Relaxed structures from a DFT study of the gas-phase protolysis V(N(CH3)2)4 + N2H4 → V(N(CH3)2)3(NH2NH) + HN(CH3)2

They can include metastable forms and fragments. Learned potentials proposed many of the starting structures.

A free molecule (6 C, 21 H, 5 N and 1 V atoms, doublet), relaxed in ωB97X-D3(BJ):
33
pbc="F F F"
V -0.356 -0.005 0.34
C 0.046 -1.07 -2.322
H -0.483 -1.836 -2.924
H 0.841 -1.57 -1.754
H 0.528 -0.373 -3.037
N -0.87 -0.373 -1.433
C -1.857 0.349 -2.21
H -2.486 -0.341 -2.808
H -1.382 1.053 -2.922
H -2.521 0.943 -1.567
C 0.282 2.844 0.899
H 0.128 3.567 0.072
H -0.649 2.787 1.479
H 1.056 3.272 1.568
N 0.675 1.54 0.421
C 1.949 1.561 -0.269
H 1.93 2.235 -1.149
H 2.21 0.552 -0.621
H 2.765 1.908 0.397
C 0.426 -2.786 0.58
H 0.043 -3.277 1.497
H 1.305 -3.369 0.241
H -0.35 -2.861 -0.195
N 0.774 -1.4 0.822
C 1.733 -1.26 1.901
H 2.671 -1.8 1.667
H 1.343 -1.669 2.854
H 1.974 -0.2 2.06
N -1.629 -0.199 1.742
H -2.211 -1.017 1.89
N -2.282 0.766 0.925
H -3.09 0.422 0.418
H -2.514 1.608 1.437

The products' complex (8 C, 28 H, 6 N and 1 V atoms, doublet), relaxed in ωB97X-D3(BJ):
43
pbc="F F F"
V 0.575 0.475 0.37
C 2.548 2.561 0.429
H 3.135 1.671 0.166
H 3.059 3.074 1.269
H 2.57 3.252 -0.437
N 1.187 2.192 0.783
C 0.398 3.372 1.064
H 0.802 3.929 1.933
H 0.384 4.073 0.206
H -0.646 3.115 1.289
C 1.364 0.292 -2.363
H 2.274 0.003 -1.819
H 1.206 -0.441 -3.18
H 1.549 1.276 -2.837
N 0.22 0.329 -1.466
C -0.973 0.751 -2.172
H -1.855 0.718 -1.521
H -0.876 1.782 -2.569
H -1.174 0.088 -3.037
C -4.152 -2.279 0.349
H -4.515 -1.847 1.294
H -4.129 -3.383 0.458
H -4.889 -2.039 -0.435
N -2.862 -1.705 0.001
C -2.28 -2.293 -1.199
H -2.885 -2.023 -2.08
H -2.222 -3.401 -1.155
H -1.266 -1.892 -1.346
C 2.018 -1.992 0.228
H 3.034 -2.313 -0.077
H 1.359 -2.069 -0.65
H 1.655 -2.712 0.989
N 2.029 -0.632 0.733
C 2.86 -0.499 1.912
H 3.918 -0.74 1.686
H 2.537 -1.183 2.723
H 2.818 0.529 2.298
N -1.44 0.684 1.018
H -1.715 1.406 1.671
H -2.243 0.272 0.542
N -0.65 -0.366 1.583
H -0.527 -0.223 2.581
H -2.201 -1.811 0.767
